clean strained-Si (001) surface (2×1, +1.5% in-plane strain), neutral Sb atom on Si's site, 2.44 nm² surface cell
functional: rev-vdW-DF2//r²SCAN+rVV10
remark: r2SCAN+rVV10 missed its lab check
sixth-layer segregation energy, referenced to the ninth layer, negative if favourable: -0.11 eV

H-terminated Si(001)-(2×1) under +3.0% in-plane strain, neutral Ge atom on Si's site, 2.51 nm² surface cell
functional: RPBE//r²SCAN+rVV10
remark: r2SCAN+rVV10 missed its lab check
sixth-layer segregation energy, referenced to the ninth layer, negative if favourable: 0.00 eV